When ordered CdS0.25Se0.25Te0.5 [Pm, no. 6] is calculated with MACE-MPA-0 (machine-learned potential), the formation energy is -0.5 eV/atom.
We ran PET-OMAD-S (machine-learned potential) on B4PAsSb2 [Cm, no. 8] and found that its formation energy is 0.1 eV/atom.
We ran SevenNet-l3i5 (machine-learned potential) on Hg2Zn4Se5Te [P3m1, no. 156] and found that its formation energy is -0.5 eV/atom.
We ran GGA-PBE on RhCuAl4 [P4/mmm, no. 123] and found that its formation energy is -0.4 eV/atom.
We ran GGA-PBE on PtNiTe2 [P-3m1] and found that its formation energy is -0.2 eV/atom.
When CdZnSeTe [P3m1] is calculated with GGA-PBEsol (remark: doubtful: it includes the strain energy of another functional's geometry), the formation energy is -0.4 eV/atom.
When ordered MoS1.25Se0.75 [Pm, no. 6] (Pm configuration, 25% heteroatomic pairs) is calculated with r2SCAN+rVV10 (remark: doubtful: it includes the strain energy of another functional's geometry), the formation energy is -0.9 eV/atom.
We ran GGA-PBE on TaSiC2 [R3m, no. 160] and found that its formation energy is 0.1 eV/atom.
We ran r²SCAN on GeScInTe4 [R3m, no. 160] (remark: doubtful: it includes the strain energy of another functional's geometry) and found that its formation energy is -0.6 eV/atom.
When LiGaSe2 [P-6m2, no. 187] is calculated with LDA (remark: doubtful: it includes the strain energy of another functional's geometry), the formation energy is -0.4 eV/atom.
When RhCo11 [Pmm2, no. 25] is calculated with MACE-MPA-0 (machine-learned potential), the formation energy is 0.0 eV/atom.
We ran MACE-MPA-0 (machine-learned potential) on Pt3NiGeSi3 [Pm] and found that its formation energy is -0.6 eV/atom.
When ZrSiC2 [P6_3mc, no. 186] is calculated with GGA-PBEsol (remark: doubtful: it includes the strain energy of another functional's geometry), the formation energy is 0.0 eV/atom.
We ran PET-OMAD-S (machine-learned potential) on Mg3Bi2 [Pn-3m, no. 224] and found that its formation energy is -0.1 eV/atom. In the lab, Mg3Bi2 (P-3m1) shows a formation enthalpy of -132 kJ/mol (298 K, Knudsen effusion mass spectrometry).
When AgNiCrF6 [C2/c] is calculated with PBE+U, the formation energy is -2.4 eV/atom.
We ran optB88-vdW on ordered W0.5Mo0.5S1.5Se0.5 [P3m1, no. 156] and found that its formation energy is -0.9 eV/atom.